β-Si<sub>3</sub>N<sub>4</sub>(0001) (6.0 NH<sub>2</sub>/nm², 6.0 NH/nm²) after Cl substitution of 4.0 NH<sub>2</sub>/nm², 1.50 nm² slab cell by r2SCAN+rVV10 (remark: from a provisional projection) => mean ICOHP per Cl-Si bond, added Cl with 1 Si neighbors -7.25 eV, average Cl–Si ICOBI of added Cl atoms coordinated to 1 Si 0.82
H-terminated Si(100)-(2×1), one H per dimer atom, after substituting Cl for 6.8 H per nm², 1.18 nm² slab cell by r2SCAN+rVV10 (remark: from a provisional projection) => mean ICOHP per Cl-Si bond, added Cl with 1 Si neighbors -7.25 eV, average Cl–Si ICOBI of added Cl atoms coordinated to 1 Si 0.91